Calculated properties

formula & symmetry & case & method & remark & result \\
\hline
α-cristobalite SiO$_2$(101) surface with a single-silanol density of 4.9 nm⁻² & - & reaction O-ZnCl* + H → O-Zn* + HCl (ligand's removal by a hydrogen atom; following O-H* + ZnCl2 → O-ZnCl* + HCl; the grafted Zn is bonded to one O and one OH of the surface), 1.63 nm² cell & r2SCAN+rVV10 & - & Bader charge on the reacting Zn atom in the transition state 1.06 e; Bader charge on the reacting Cl atom in the transition state -0.47 e; Bader charge on the reacting H atom in the transition state 0.11 e \\
cubic Al1 Rh1 & Pm$\bar{3}$m & Au$_{\mathrm{Al}}$ & r2SCAN & - & net Bader charge of gold -0.57 e; Au magnetic moment 0 μB; trace of the relaxation volume tensor 5.9 Å^3; minimum Au-Rh distance 2.68 Å; minimum Au-Al distance 2.95 Å \\
gas-phase abstraction Rh(EtCp)(chd) + CH3 → Rh(cyclo[C(CHCH3)CHCHCHCH])(chd) + CH4 & - & chd: 1,3-cyclohexadiene & r2SCAN-D4//ωB97X-D3(BJ) & the same calculation in ωB97M-V missed its lab check on activation energies & ΔH‡ (298 K, doublet path, vs. separated reactants) 17.7 kJ/mol \\
otherwise H-saturated Si(001)(2×1) & - & reaction AsHC(CH3)3* → AsH2* + CH2C(CH3)2(g) (β-hydride elimination; the group's β H atom goes to the As atom that bore the alkyl) at the two atoms of one dimer (Si-AsHC(CH3)3 and Si-H), 2.36 nm² cell & r2SCAN+rVV10 & a structure isn't fully relaxed; the saddle may be that of another motion & change in activation barrier due to zero-point energy -0.23 eV \\
surface reaction cyclo[C(CH$_2$CH$_3$)(SiI$_2$)CHCHCHCH]* → (EtCp)* + SiI$_2$* over Ni/Si-terminated NiSi(010), axis setting b < a < c & - & - & RPBE//rev-vdW-DF2 & a lower path, on which other bonds change too, may exist; may include a sideways shift of the top layer, which this method favours; only an estimate, as no saddle converged & activation energy (E$_a$) relative to the adsorbed reactant state 1.07 eV \\
cleavage of the Si-C bond of SiF$_3$-CH$_2$Cl by water in aqueous solution, with SiF$_3$-CH$_2$Cl as a cluster model of a low-k film as made or after a plasma & - & 3 further explicit waters, in pure water, associative path & DLPNO-CCSD(T)/CBS//B3LYP-D4 plus ωB97M-V/SMD solvation & this method missed its lab check; in ωB97M-V/SMD it lies below a neighboring minimum, so is no barrier from that side & Gibbs free energy of the second transition state (H transfer) relative to the separated reactants at 25 °C 24.0 kJ/mol \\
Al1 N1 & - & nearest-neighbor V$_{\mathrm{N}}$–Si$_{\mathrm{Al}}$ pair, charge -1, spin 1/2, about Cs symmetry, nucleus: Al with 3 N at 2.00 to 2.01 Å, with the most spin & PBEsol on HSE06 geometries & - & ²⁷Al quadrupolar coupling constant 5.42 MHz; net spin within the atom's Voronoi cell 0.188 electrons \\
O1 Zn1 & - & nearest-neighbor V$_{\mathrm{O}}$–S$_{\mathrm{O}}$ pair, net spin 1 μB at charge +1 and 0 μB at charge 0 & r2SCAN & one charge is never the lowest (negative U); such values missed their lab check & reorganization energy in charge state +1, from the optimized geometry of charge state 0 0.75 eV; Huang-Rhys parameter for charge state +1, from the relaxed geometry of charge state 0 46; effective vibrational energy ħΩ of the charge +1 state along the +1/0 configuration coordinate 12 meV; reorganization energy in charge state 0, from the optimized geometry of charge state +1 0.92 eV; Huang-Rhys parameter for charge state 0, from the relaxed geometry of charge state +1 42; effective vibrational energy ħΩ of the charge 0 state along the +1/0 configuration coordinate 18 meV \\
Ga$_2$SeTe$_2$ monolayer, α-In$_2$Se$_3$ structure, tellurium-gallium-selenium-gallium-tellurium from the bottom & - & relaxed from a polar start, fourfold metal below and sixfold above & HSE06 on r2SCAN+rVV10 geometries & not checked against measurements; the polar form has no barrier to reversal; another form is lower than the polar one & calculated band-gap energy 1.23 eV \\
isolated Al(ads) at step B (triangular microfacet) of Hf(0001) & - & - & PBEsol & - & first-neighbor distance to Hf at the foot of the step 2.79 Å; absolute Hirshfeld spin moment at the foot of the step 0.00 μB \\
Si$_2$H$_6$ on the Si-terminated (112) surface of tetragonal WSi$_2$ bearing 4.0 N(CH$_3$)$_2$ species per nm² & - & 1.24 nm² cell & rev-vdW-DF2 & - & net atoms-in-molecules (AIM) charge of the adsorbate 0.00 e; adsorption-induced work function change 0.06 eV; harmonic ν$_{max}$ of the adsorbate 2159 cm⁻¹ \\
a-InGaZnO$_4$ cooled at a rate of 3 × 10¹² K/s & - & O atom (neighbours In at 2.08 Å (which has 5 O), In at 2.10 Å (4 O), In at 2.17 Å (6 O); 2.85 Å from the defect) at an O vacancy (charge 0; the missing O was bonded to 1 In, 1 Ga and 2 Zn; nearest metals Ga at 1.7 Å, Zn at 1.7 Å, In at 2.6 Å, Zn at 2.8 Å and Ga at 3.7 Å), 1 eV broadening, energy scale calibrated to ZnO's measured peak & LAK with a full core hole on r2SCAN geometries & not checked against measurements; a learned potential made the glass & X-ray absorption cross-section σ at O K-edge peak 1 of 3 1.06 Mb; absolute height of the 2nd of 3 peaks in the oxygen K-edge absorption spectrum 0.65 Mb; peak absorption cross section σ$_{peak}$ at the oxygen K edge (3rd peak out of 3) 0.47 Mb \\
aqueous-phase Si–C scission by OH⁻ in the SiF$_3$-CH$_2$CH$_2$SiH$_3$ cluster model of SiC or SiCO & - & 3 further explicit waters, etchant at 1 mol/L, associative path & DLPNO-CCSD(T)/CBS//B3LYP-D4 plus ωB97M-V/SMD solvation & this method missed its lab check; no saddle was found, so a constrained structure stands in for it & activation free energy ΔG‡ from the isolated reactants to TS1 at 25 °C (H transfer with formation of the Si-O bond) 37.9 kJ/mol \\
bare GaN(10-10) & - & surface N atom (bonded to 3 Ga, and to C of the adsorbate; 0.1 Å below the adsorbate-free surface's top heavy atom) beside intact adsorbed W(CO)6, coverage 1.01 per nm² & r2SCAN+rVV10 & at best metastable, as a reacted form is lower & shortest N–Ga bond 1.96 Å; largest bond length d(N–Ga) 2.00 Å; distance from surface N to the bonded C atom of the adsorbate 1.38 Å \\
Hf substituting for Si near the interface of orthorhombic-phase Hf$_{0.5}$Zr$_{0.5}$O$_2$(100) on amorphous SiO$_2$ & - & 6.0 Å into the amorphous SiO2 from interface 2, at a site bonded to 4 O & HSE06 & one site in one model & spin-only total magnetic moment of the supercell, charge state 0 0.00 μB; distance from the Hf atom to its nearest bonded neighbor, O, in the 0 charge state 1.887 Å; IAO partial charge on Hf (charge state 0) 1.65 e \\
monoclinic HfO$_2$ & P2$_1$/c & nearest-neighbor Y$_{\mathrm{Hf}}$–W$_{\mathrm{Hf}}$ pair, in its lowest form at each charge & HSE06 & the supercell may bias an open shell's anisotropy; not checked against measurements & algebraically smallest eigenvalue of P$_{ij}$, the elastic dipole tensor, in the -1 charge state with E$_F$ at the valence-band edge (positive if the crystal expands) 2.5 eV; intermediate principal value of the elastic dipole tensor (positive = expansive) for charge state -1, Fermi level at the VBM 4.4 eV; largest elastic dipole eigenvalue at charge -1, Fermi energy at the valence-band maximum (positive if the lattice expands) 9.4 eV \\
La-doped monoclinic HfO$_2$ (P21/c) with La on 12.5% of cation sites and charge-compensating vacancies on 3.12% of O sites & - & clamped to the polar phase's (001) plane at 0% biaxial strain, in its own lowest orientation, one quasi-random Hf28La4O62 cell & PBEsol & not checked against measurements & energy referenced to the polar Pca21 film -10.2 meV per formula unit \\
diffusion of the pair of substitutional S and a vacancy on Ni sites along the Σ7 (321)[-111] symmetric tilt grain boundary in CsCl-type NiAl & - & - & PBEsol & not checked against measurements & E$_m$ along [$\bar{1}$11] 1.86 eV; E$_m$ along [1$\bar{4}$5] 2.09 eV; lowest activation energy for migration along the boundary minus that in the bulk -0.84 eV; migration barrier in the easiest direction minus the bulk's, plus the segregation energy -2.31 eV \\
4H-SiC & - & nearest-neighbor V$_{\mathrm{Si}}$–As$_{\mathrm{Si}}$ pair, 4H polytype, charge -3, on the Si site with 4 C at 1.88 to 1.89 Å and the Si site with 4 C at 1.89 to 1.90 Å, atom: As with 4 C at 1.82 to 1.96 Å, part of the defect & r2SCAN & - & ground-state Bader charge of As 1.32 e \\
cubic Al1 Co1 & Pm$\bar{3}$m & in compression along [100], other stresses relaxed & r2SCAN & run without spin, though a magnetic state lies lower at the highest stress & lateral strain ε$_{lat}$ parallel to [010] at 0.8% axial shortening 0.2 %; lateral strain ε$_{lat}$ parallel to [010] at 2% axial shortening 0.5 %; lateral strain ε$_{lat}$ parallel to [010] at 4% axial shortening 1.1 %; lateral strain ε$_{lat}$ parallel to [010] at 6% axial shortening 1.6 % \\
aqueous conversion of [Pb(HPO4)(H2O)4] (roughly square pyramidal, singlet, ligand bound by 1 phosphoryl O, protonated at phosphoryl O) to [Pb(HPO4)(H2O)2] (trigonal pyramidal, singlet, ligand bound by 1 phosphoryl O, protonated at phosphoryl O) & - & balanced by liquid water; ligand, in any protonation state: phosphate & ωB97M-V/SMD//B3LYP-D4 with no outer waters & not checked against measurements & standard Gibbs free energy change at 25 °C -16.9 kJ/mol \\
H$_3$PO$_4$-mediated Si–O bond scission in the SiO$_2$ model cluster Si(OH)$_2$F-OSi(OH)$_3$ in water & - & 1 further explicit water, etchant at 1 mol/L, associative path & r2SCAN-D4/SMD//B3LYP-D4 & this method missed its lab check; in ωB97M-V/SMD it lies below a neighboring minimum, so is no barrier from that side & relative Gibbs energy of TS1 (Si-O formation, 25 °C, separated reactants taken as zero) 13.2 kJ/mol \\
cubic Al2 Pt1 & Fm$\bar{3}$m & Sb$_{\mathrm{Al}}$, rich limits set by the pure elements or spontaneous vacancies, ignoring other compounds & PBEsol on r2SCAN geometries & not checked against measurements & Sb impurity formation energy in the Pt-rich limit, referenced to bulk Sb -0.41 eV; Sb impurity formation energy in the Al-rich limit, referenced to bulk Sb 0.88 eV \\
amorphous In-Zn-O with In:Zn = 1:3 & - & Zn atom (bonded to 4 O at 1.91 to 2.04 Å), defect-free, quenched sample 6 & LAK on r2SCAN geometries & such values missed their lab check; a learned potential made the glass & ⁶⁷Zn quadrupolar coupling constant C_Q -10.3 MHz \\